Simulation summary

clean (111) surface of copper, F atom (in F3Ge; bonded to Ge) of reacted GeF4 (split into F3Ge (on Cu) and F (on Cu)), adsorbed at an areal density of 1.14/nm² by r2SCAN on r2SCAN+rVV10 geometries (remark: other products may be lower) -> Bader charge of F (ground state) -0.69 e, Bader charge of F (with the core hole, counting its charge) 0.00 e, adsorbate's gain of Bader electrons with the core hole (which overstates the charge transfer) 0.57
β-Si₃N₄ (0001) with surface densities of 6.0 nm⁻² for NH₂ and 6.0 nm⁻² for NH, F atom (no bond to the surface; accepting 3 H bonds from N) of reacted ClF3 (split into ClF2 (with no bond to the surface) and F (on N)), adsorbed at an areal density of 0.67/nm² by r2SCAN on r2SCAN+rVV10 geometries (remark: other products may be lower) -> Bader charge of F (ground state) -0.67 e, Bader charge of F (with the core hole, counting its charge) 0.00 e, adsorbate's gain of Bader electrons with the core hole (which overstates the charge transfer) 0.11
alpha-gallium nitride, P–F defect pair (P_N–Fᵢ), charge +1, atom: F with 1 P at 1.68 Å and 1 Ga at 1.94 Å, part of the defect by DFT-r2SCAN -> Bader charge of F (ground state) -0.86 e
fluorinated monoclinic HfO2(-111), with 18.3 F per nm², surface F atom (bonded to Hf, and to Al of the adsorbate; 0.1 Å above the adsorbate-free surface's top heavy atom; one of 2 alike) beside reacted AlMe3 (split into CH3Al (on F) and C2H6 (with no bond to the surface)), coverage 0.76 per nm² by r2SCAN on r2SCAN+rVV10 geometries (remark: the surface is metastable, as it has a lower form; other products may be lower) -> Bader charge of F (ground state) -0.81 e, Bader charge of F (with the core hole, counting its charge) -0.02 e, range of the initial-state F 1s shifts over the like atoms (highest less lowest) 0.23 eV
clean α-Al₂O₃(0001) slab, F atom (in C2H6FSi; bonded to Si, and to Al of the surface) of reacted SiMe3F (split into C2H6FSi (on Al and O) and CH3 (on Al)), adsorbed at an areal density of 0.73/nm² by r2SCAN on r2SCAN+rVV10 geometries (remark: other products may be lower) -> Bader charge of F (ground state) -0.89 e, Bader charge of F (with the core hole, counting its charge) -0.08 e, adsorbate's gain of Bader electrons with the core hole (which overstates the charge transfer) 0.13
4H-silicon carbide, B–F defect pair (B_C–F_C), 4H polytype, charge +2, on the C site with 4 Si at 1.89 Å and the C site with 4 Si at 1.88 to 1.90 Å, atom: F with 3 Si at 1.82 to 2.30 Å, part of the defect by DFT-r2SCAN -> Bader charge of F (ground state) -0.93 e
Ir(111)-(2×2)-O (θ = 1/4, fcc sites), F atom (bonded to W, and to Ir of the surface; one of 2 alike) of intact adsorbed WF6, adsorbed at an areal density of 0.98/nm² by r2SCAN on r2SCAN+rVV10 geometries (remark: partly dissociated, with a bond stretched by over 18%; a bond of the surface opens) -> Bader charge of F (ground state) -0.64 e, Bader charge of F (with the core hole, counting its charge) -0.03 e, adsorbate's gain of Bader electrons with the core hole (which overstates the charge transfer) 0.46
ordered Hf₀.₅Zr₀.₅O₂ (Pc), F–N defect pair (F_O–N_O), polar orthorhombic phase, Hf and Zr in alternate (001) planes, charge +2, on the O site with 2 Hf at 2.04 to 2.13 Å and 1 Zr at 2.17 Å and the O site with 2 Zr at 2.04 to 2.16 Å and 1 Hf at 2.13 Å, atom: F with 2 Hf at 2.15 to 2.23 Å, 1 Zr at 2.38 Å and 4 O at 2.51 to 2.71 Å, part of the defect by DFT-r2SCAN -> Bader charge of F (ground state) -0.80 e
alpha-quartz silica (P3₂21), N–F defect pair (N_O–Fᵢ), charge 0, atom: F with 1 N at 1.45 Å, part of the defect by DFT-r2SCAN -> Bader charge of F (ground state) -0.40 e
bare Pnma-NiSi(010) (shortest cell edge along b), F atom (in C4F6, which has no bond to the surface; bonded to C; F-C 1.34 Å; one of 4 alike) of reacted octafluorocyclobutane (split into C4F6 (with no bond to the surface) and 2 × F (on Si)), adsorbed at an areal density of 0.89/nm² by r2SCAN on r2SCAN+rVV10 geometries (remark: the thin slab distorts; the surface is metastable, as it has a lower form; other products may be lower) -> Bader charge of F (ground state) -0.65 e, range of the initial-state F 1s shifts over the like atoms (highest less lowest) 0.21 eV
clean RuAl(110) surface, F atom (in FS; bonded to S) of reacted SF4 (split into FS (on Ru), F (on Al) and 2 × F (on Al and Ru)), adsorbed at an areal density of 1.00/nm² by r2SCAN on r2SCAN+rVV10 geometries (remark: other products may be lower) -> Bader charge of F (ground state) -0.63 e, Bader charge of F (with the core hole, counting its charge) 0.00 e, adsorbate's gain of Bader electrons with the core hole (which overstates the charge transfer) 0.86
tantalum carbide (TaC) (Fm-3m), F trapped at a vacancy of Ta, F adjacent to 5 Ta and 7 C, with off-site displacement of host C by DFT-r2SCAN -> Bader charge of F -0.86 e, Bader volume of F 10.4 Å³